First-principles data

Crystal	Space group	System	Theory	Remark	Result
plumbous oxide	-	two-dimensional crystal, +0.5% in-plane biaxial strain	PW91	-	electron affinity (EA) 2.14 eV
tetragonal FePt2Ni	P4/mmm	uniaxially strained by -1% along [001]	GGA-PBEsol	-	average Poisson strain 0.351 %
ThCr2Si2-type BaPd2As2	I4/mmm	-	GGA-PBE	-	volume 21.9 Å3/atom
HfZrS3Se	P3m1	+2.4% biaxial strain in the (0001) plane	MACE-MPA-0+D3(BJ) (machine-learned potential)	-	lowest q = 0 optical phonon frequency ν_opt (minus sign if imaginary) 21.72 cm^-1
rhombohedral CdMnSeTe	R3m	-	revTPSS	not the ground state	magnetization M 1.25 μB/atom
hexagonal close-packed iridium	-	-	AM05	-	density of states within about 0.2 eV of the Fermi energy 1.232 states/eV per atom
orthorhombic WRe3B8	Imm2	+2.4% equibiaxial strain in (001), other strain components zero	PET-OMAD-S (machine-learned potential)	-	E(ε) − E(0) 26.80 meV atom⁻¹; mean biaxial stress (tension positive) 18.73 GPa
PtCuAl3	P3m1	-	PET-OMAD-S (machine-learned potential)	without LO-TO splitting	highest Γ-point phonon frequency 362 cm^-1
trigonal Nb4CN3	P3m1	-	PET-MAD-S 1.6 (machine-learned potential)	-	VRH shear modulus G 21.32 GPa; VRH-averaged elastic modulus E 61.87 GPa; single-crystal elastic constant C11 212.6 GPa; single-crystal elastic constant C12 196.1 GPa; single-crystal elastic constant C13 202.9 GPa; single-crystal elastic constant C33 324.5 GPa
rhombohedral YInAl2O6	R32	biaxially strained by -3% in the (0001) plane	GGA-PBE	-	cell length a 5.110 angstrom; unit cell dimension c 13.10 angstrom; density 5.948 g/cc; mean nearest-neighbor separation 1.928 angstrom; shortest In nearest-neighbour distance 2.085 angstrom; longest In bond length in the first coordination shell 2.085 angstrom
rhombohedral Ba2OS	R-3m	-	GGA-PBEsol	-	volume 25.6 Å3/atom
tetragonal Mg4NAsCl2	I-4m2	-	GGA-PBEsol	-	density 3.033 g/cc; mean nearest-neighbor separation 2.354 angstrom; cell length a 4.969 angstrom; unit cell dimension c 11.40 angstrom; mean distance d_avg of the 6 nearest atoms from the As site 2.615 angstrom